| Crystal | System | Functional | Remark | Result |
|---|---|---|---|---|
| pristine W(110) | reaction Si(nPr)Cl3 → SiC3H7* + Cl* + Cl* + Cl* (Si(nPr)Cl3 = trichloro(propyl)silane), 1.13 nm² of surface per supercell | r2SCAN+rVV10 | this method missed its lab check on barriers; a higher saddle may lie on the way; an approximate top, which may be no true saddle | activation energy from the adsorbed state 0.21 eV; energy of the transition state with respect to the separated reactants -0.79 eV |
| β-Si3N4(0001) surface with OH and NH densities of 6.0 and 6.0 nm⁻², respectively | reaction O-H* + Ru(acac)2(CO)2 → O-Ru(acac)(CO)2* + Hacac (Ru(acac)2(CO)2 = bis(acetylacetonato)dicarbonylruthenium), 1.50 nm² of surface per supercell | rev-vdW-DF2//r2SCAN+rVV10 | r2SCAN+rVV10 missed its lab check on barriers; the saddle may be that of another motion; the slab has a lower form | activation energy from the adsorbed state 1.17 eV; energy of the transition state with respect to the separated reactants 0.43 eV |
| Si(100)-(2×1), with one H on each dimer atom | reaction Si-H* + MgCp2 → Si-Mg(C5H5)* + CpH (ligand exchange on a hydrogen-ended surface), 1.18 nm² cell | RPBE//r2SCAN+rVV10 | not checked against measurements | activation barrier relative to the adsorbed state 1.51 eV; ETS − E(separated reactants) 1.87 eV; Ea,rev (from adsorbed products) 0.76 eV; effective energy barrier including the desorption step (largest climb from any state to any later state) 1.87 eV |
| amorphous HfO2 with 6.7 OH/nm² | reaction O-[C5H13O2Si]* + Hf(OtBu)4 → O-Hf(OtBu)3* + [C5H13O2Si]OtBu* (Hf(OtBu)4 = tetrakis(tert-butoxo)hafnium) at a full inhibitor layer of trimethoxy(propyl)silane (bound by Si(nPr)(OMe)3 + H* → SiC5H13O2* + CH4O; 2.5 per nm²), less one molecule per cell,, 1.19 nm² of surface per supercell | r2SCAN+rVV10 | not checked against measurements; an unconfirmed saddle; crowded by its periodic images; one patch of a glass that a learned potential made | activation energy from the adsorbed state 1.75 eV |
| OH-terminated α-cristobalite SiO2(101), 4.9 single SiOH/nm² | reaction O-Hf(C5H5)(NMe2)2* + H2 → O-HfH(C5H5)(NMe2)* + HNMe2 (co-reactant's ligand exchange; following O-H* + HfCp(NMe2)3 → O-Hf(C5H5)(NMe2)2* + HNMe2; the grafted Hf is bonded to one O of the surface), slab model with a 1.63 nm² lateral cell | r2SCAN+rVV10 | this method missed its lab check on barriers; a lower path may exist | activation barrier relative to the adsorbed state 1.04 eV; ETS − E(separated reactants) 0.99 eV |
| amorphous Al2O3 with 7.2 OH/nm² | reaction SiH4 → SiH3* + H*, 1.11 nm² of surface per supercell | ωB97M-V//r2SCAN+rVV10 | r2SCAN+rVV10 missed its lab check on barriers; includes a surface proton's move; one patch of a glass that a learned potential made; the slab has a lower form | activation energy from the adsorbed state 1.10 eV |
| Ru(0001), with a quarter layer of O in hcp hollows (2×2) | reaction H2S → SH* + H* (dissociative adsorption), 1.01 nm² cell | rev-vdW-DF2//r2SCAN+rVV10 | r2SCAN+rVV10 missed its lab check on barriers | activation barrier relative to the adsorbed state 0.43 eV; ETS − E(separated reactants) -0.84 eV; energy barrier of the reverse step 0.14 eV |
| Si(110) surface with all other surface sites capped by H | reaction GeH3* → GeH* + H2(g) (elimination from an adsorbed fragment; the group's H leaves with one of its own H atoms) at two bonded surface atoms (Ge-GeH3 and Ge-H), slab model with a 1.25 nm² lateral cell | ωB97M-V//r2SCAN+rVV10 | not checked against measurements; a higher saddle may lie on the way; the saddle covers only part of the step; the surface rearranged as it relaxed | Ea 1.89 eV; Ea,rev (from adsorbed products) 0.46 eV |
| clean GaAs(110) slab | etch step (*AsF)(*F)GaF2 → the surface without it + GaF3(g) (GaF3 leaving; once the site has reacted with 3 F2), periodic surface cell, 1.35 nm² in area | rev-vdW-DF2//r2SCAN+rVV10 | not checked against measurements; the products lie above the transition state; the saddle covers only part of the step | Ea 0.23 eV; overall activation barrier including product desorption (maximum energy increase from any state to a subsequent one) 1.22 eV |
| Cu2O(100) with 5.6 bridging OH per nm² (a model of copper's native oxide) | reaction O-H* + Ru(PhEt)(Et-chd) → O-Ru(Et-chd)(PhEt·H)* (Ru(PhEt)(Et-chd) = (1-ethyl-1,4-cyclohexadiene)(ethylbenzene)ruthenium), 1.43 nm² cell | rev-vdW-DF2//r2SCAN+rVV10 | r2SCAN+rVV10 missed its lab check on barriers; a lower path may exist; crowded by its periodic images | activation energy from the adsorbed state 1.66 eV |
| bilayer-stepped 4H-SiC(000-1), otherwise H-saturated | reaction C2H5* → H* + C2H4(g) (β-hydride elimination; the group's β H atom goes to the Si atom that bore the alkyl) at two neighbouring atoms of a step's edge (Si-C2H5 and Si-H), slab model with a 2.62 nm² lateral cell | rev-vdW-DF2//r2SCAN+rVV10 | not checked against measurements | Ea 3.20 eV; Ea,rev (from adsorbed products) 2.25 eV |
| bare TiN(100) | reaction C5H4N* + H2O → pyridine + OH* at a full inhibitor layer of pyridine (bound by pyridine → C5H4N* + ½ H2; 4.5 per nm²), 1.78 nm² cell | rev-vdW-DF2//r2SCAN+rVV10 | r2SCAN+rVV10 missed its lab check on layers' densities and losses | activation energy from the adsorbed state 0.25 eV; energy of the transition state with respect to the separated reactants -0.59 eV; reaction energy to the adsorbed products, relative to the separated reactants -1.62 eV; reaction energy from the separated reactants to the separated products -0.56 eV; desorption energy E_des of the gas-phase product 1.06 eV |